Simulation summary

intermetallic Ba<sub>3</sub>Ag<sub>8</sub> (114) surface (space group Immm) by r2SCAN => E<sub>ads</sub> of H<sub>2</sub>O (r2SCAN) -0.70 eV, E<sub>ads</sub> of NH<sub>3</sub> (r2SCAN) -0.65 eV, ΔE<sub>ad</sub>(H<sub>2</sub>O) − ΔE<sub>ad</sub>(NH<sub>3</sub>) from DFT with r²SCAN -0.040 eV
CsTi2W5Si14N28 (space group Pm), (010) surface, slab: large by r2SCAN => E<sub>ads</sub> of H<sub>2</sub>O (r2SCAN) -0.69 eV
LaCo2B2 (space group I4/mmm), (001) surface, slab: large by r2SCAN => E<sub>ads</sub> of H<sub>2</sub>O (r2SCAN) -0.89 eV, E<sub>ads</sub> of NH<sub>3</sub> (r2SCAN) -0.71 eV, ΔE<sub>ad</sub>(H<sub>2</sub>O) − ΔE<sub>ad</sub>(NH<sub>3</sub>) from DFT with r²SCAN -0.18 eV
molybdenum gallium carbide Mo<sub>2</sub>Ga<sub>2</sub>C (space group P6<sub>3</sub>/mmc), (0001) slab, slab: large by r2SCAN => E<sub>ads</sub> of H<sub>2</sub>O (r2SCAN) -0.71 eV
MnP-type iridium monosilicide (011) surface by r2SCAN => E<sub>ads</sub> of H<sub>2</sub>O (r2SCAN) -0.75 eV, E<sub>ads</sub> of NH<sub>3</sub> (r2SCAN) -1.25 eV, ΔE<sub>ad</sub>(H<sub>2</sub>O) − ΔE<sub>ad</sub>(NH<sub>3</sub>) from DFT with r²SCAN 0.50 eV
intermetallic CoIr (100) surface (space group Pmma), slab: large by r2SCAN => E<sub>ads</sub> of H<sub>2</sub>O (r2SCAN) -0.44 eV, E<sub>ads</sub> of NH<sub>3</sub> (r2SCAN) -0.97 eV, ΔE<sub>ad</sub>(H<sub>2</sub>O) − ΔE<sub>ad</sub>(NH<sub>3</sub>) from DFT with r²SCAN 0.54 eV
nickel platinum silicide NiPtSi (space group Pnma), (210) slab, slab: large by r2SCAN => E<sub>ads</sub> of H<sub>2</sub>O (r2SCAN) -0.44 eV, E<sub>ads</sub> of NH<sub>3</sub> (r2SCAN) -0.86 eV, ΔE<sub>ad</sub>(H<sub>2</sub>O) − ΔE<sub>ad</sub>(NH<sub>3</sub>) from DFT with r²SCAN 0.41 eV
titanium copper silicide TiCuSi (space group Pnma), (210) slab, slab: large by r2SCAN => E<sub>ads</sub> of H<sub>2</sub>O (r2SCAN) -1.04 eV, E<sub>ads</sub> of NH<sub>3</sub> (r2SCAN) -1.31 eV, ΔE<sub>ad</sub>(H<sub>2</sub>O) − ΔE<sub>ad</sub>(NH<sub>3</sub>) from DFT with r²SCAN 0.27 eV
Ni12Ga4B (space group P4/mmm), (101) surface, slab: large by r2SCAN => E<sub>ads</sub> of H<sub>2</sub>O (r2SCAN) -0.53 eV, E<sub>ads</sub> of NH<sub>3</sub> (r2SCAN) -1.08 eV, ΔE<sub>ad</sub>(H<sub>2</sub>O) − ΔE<sub>ad</sub>(NH<sub>3</sub>) from DFT with r²SCAN 0.54 eV
Ni3Pt7 (space group R-3m), (0001) surface, slab: large by r2SCAN => E<sub>ads</sub> of H<sub>2</sub>O (r2SCAN) -0.46 eV, E<sub>ads</sub> of NH<sub>3</sub> (r2SCAN) -1.15 eV, ΔE<sub>ad</sub>(H<sub>2</sub>O) − ΔE<sub>ad</sub>(NH<sub>3</sub>) from DFT with r²SCAN 0.69 eV
intermetallic NiPt<sub>3</sub> (102) surface (space group P4/mmm) by r2SCAN => E<sub>ads</sub> of H<sub>2</sub>O (r2SCAN) -0.66 eV, E<sub>ads</sub> of NH<sub>3</sub> (r2SCAN) -1.08 eV, ΔE<sub>ad</sub>(H<sub>2</sub>O) − ΔE<sub>ad</sub>(NH<sub>3</sub>) from DFT with r²SCAN 0.42 eV
Ni<sub>6</sub>BP<sub>2</sub> (10-10) surface (space group P-62m), slab: large by r2SCAN => E<sub>ads</sub> of H<sub>2</sub>O (r2SCAN) -0.56 eV